First-principles data

## AsBInP in R3m, No. 160
B3PW91 results
remark: doubtful: the step to a band edge, which was taken from another method's bands, may not hold here
calculated band gap: 1.18 eV

## GaAlN2 in P3m1, +6.75% shear strain between [11-20] and [1-100]
DFT-LDA results
calculated band gap: 2.78 eV

## w-BN in P63mc, No. 186
HSE03 results
calculated band gap: 6.29 eV
experiment: BN (hexagonal, P63/mmc): band gap 6.5 eV (approximate)

## cubic perovskite LaO3Ti
WC results
calculated band gap: 0.00 eV
experiment: LaO3Ti (orthorhombic perovskite, Pbnm, Pnma): band gap 0.2 eV

## C5Hf3Nb2 in I4/mmm, No. 139
DFT (r2SCAN) results
calculated band gap: 0.00 eV

## SnAsSe, sheet
HSE06@PBE results
calculated band gap: 2.43 eV

## Ge5Si3 in P3m1, +2% biaxial strain in the (0001) plane
hybrid DFT (HSE06) results
remark: doubtful: the step to a band edge, which was taken from another method's bands, may not hold here
calculated band gap: 0.54 eV

## Ag3AsS3 in R3c, -1.2% biaxial strain in the (0001) plane
HSE06@PBE results
calculated band gap: 1.82 eV
experiment: unstrained Ag3AsS3 (R3c): band gap 2.0 eV (approximate)